| formula | symmetry | system | experiment | functional | remark | mean electron effective mass [m_e] |
|---|---|---|---|---|---|---|
| C₄H₅N₃O₂ | P1, #1 | -1% [010] uniaxial strain | - | rVV10 | doubtful | 2.48 |
| Mg3HgZnSe5 | R3m | - | - | r²SCAN | - | 0.14 |
| BrNiSe | C2/m, #12 | in the unit cell of PdSeBr | - | r2SCAN+rVV10 | - | 0.77 |
| C₂₀H₈S₂ | P2₁/c, #14 | pressure: 1.5 GPa | - | r2SCAN+D3(BJ)-ATM | doubtful: the result may have an error that comes from the set-up or the analysis | 7.60 |
| C8H2Cl4O4 | C2/m | at 1.5 GPa | - | r2SCAN+rVV10 | - | 2.02 |
| AsGa₃In₂P₄ | Cm, #8 | pressure: 4 GPa | - | vdW-DF-cx | doubtful | 0.09 |
| face-centered cubic argon | - | - | electron mass = 0.5 m_e (solid, from Wannier series of Xe impurity, impurity exciton spectra) | HSE06+D3 | - | 0.61 |
| CdKSnTe₄Tl | I222, #23 | - | - | GGA-PBEsol | doubtful | 0.25 |
| C4H8N10O8 | P-1 | +0.8% biaxial strain in the (010) plane | - | LDA | doubtful | 4.50 |
| BiBrCaSe₂ | C2/m, #12 | +1.5% biaxial strain parallel to (001) | - | N12 | - | 0.29 |
| C16H4F6P2Se2 | P-1 | - | - | r2SCAN+rVV10 | doubtful: the cell isn't fully relaxed | 3.51 |
| tin platinum sulfide (SnPt₃S₈) | C2/m, #12 | -2.4% biaxial strain parallel to (100) | - | LDA | - | 0.41 |